Computed values

* tetragonal Mo2N (001) on a cubic ZrO2 (111) substrate: r2SCAN+rVV10 (remark: this method failed a lab check: work of separation) work of separation W_sep 1.95 J/m²
* film of Nb3Te on AlN (0001): r2SCAN with HSE06 band edges (remark: this method failed its lab check) n-type barrier height 2.17 eV, p-type barrier height 3.43 eV
* rhombohedral ZnSnF6 (01-12) on a TiO2 (101) (I41/amd) substrate: r2SCAN+rVV10 work of separation W_sep 0.52 J/m², closest atomic contact across the interface 2.01 Å, potential step due to the interface dipole 0.96 eV
* I-4 ZnIn2Se4(100) on F-43m SiGe(110): r2SCAN+rVV10 work of separation W_sep 1.12 J/m², closest atomic contact across the interface 2.29 Å, potential step due to the interface dipole 0.46 eV
* tetragonal CuGaSe2 (110) with a tetragonal ZnSiAs2 (110) overlayer: r2SCAN+rVV10 with dielectric-dependent hybrid r2SCAN band edges (remark: not checked against measurements) band offset VBM(ZnSiAs2) − VBM(CuGaSe2) 0.13 eV, band offset CBM(ZnSiAs2) − CBM(CuGaSe2) 0.58 eV
* cubic VN (100) on a cubic LaH2 (111) substrate: r2SCAN+rVV10 work of separation W_sep 1.76 J/m², closest atomic contact across the interface 1.90 Å, work function of VN minus that of LaH2 1.18 eV
* orthorhombic Ag3PS4 (100) on an orthorhombic SrSi6N8 (100) substrate: r2SCAN+rVV10 work of separation W_sep 0.91 J/m², closest atomic contact across the interface 2.11 Å, potential step due to the interface dipole -0.52 eV
* β-Al1.25Ga0.75O3/β-Ga2O3 on β-Ga2O3(010): a dielectric-dependent hybrid + SOC band offset CBM(β-Ga2O3) − CBM(β-Al1.25Ga0.75O3) -1.270 eV, theoretical E_g(β-Al1.25Ga0.75O3) 6.367 eV, theoretical E_g(β-Ga2O3) 5.041 eV
* rhombohedral Al2O3 (01-12) on an orthorhombic LiB3O5 (100) substrate: r2SCAN+rVV10 work of separation W_sep 1.40 J/m², closest atomic contact across the interface 1.40 Å, potential step due to the interface dipole -0.56 eV
* tetragonal Gd2BiO2 (001) on an orthorhombic SrTa2O6 (100) substrate: r2SCAN+rVV10 (remark: this method failed a lab check: work of separation) work of separation W_sep 1.60 J/m²
* Pd (111) bonded to brookite-structured TiO2 (001): r2SCAN+rVV10 vertical distance across the interface 2.05 Å
* cubic SrPd2 (100) on a tetragonal MnGa (001) substrate: r2SCAN+rVV10 work of separation W_sep 3.16 J/m², closest atomic contact across the interface 2.61 Å
* ScP on AlGaN2(0001): DFT-r2SCAN specific interface energy γ_i 0.53 J/m²
* cubic NdSb (100) on a rhombohedral Ti5Al2C3 (0001) substrate: r2SCAN+rVV10 work of separation W_sep 2.37 J/m², closest atomic contact across the interface 2.76 Å, work function of NdSb minus that of Ti5Al2C3 -0.85 eV
* Pb (111) bonded to PtSi (210): r2SCAN+rVV10 work of separation W_sep 1.41 J/m², W_adh (upper limit 2 × metal surface energy) 0.93 J/m², θ_c 0 °, vertical distance across the interface 1.95 Å
* cubic GaAs (100) with a tetragonal AlInP2 (001) [zincblende (100)] overlayer, fit 2: r2SCAN+rVV10 with dielectric-dependent hybrid r2SCAN band edges (remark: not checked against measurements) band offset VBM(AlInP2) − VBM(GaAs) -0.71 eV, band offset CBM(AlInP2) − CBM(GaAs) 0.31 eV; vs experiment: the interface of GaAs with In0.5Al0.5P: valence band offset = 0.62 eV (GaAs's edge is the higher), conduction band offset = 0.31 eV (In0.5Al0.5P's edge is the higher)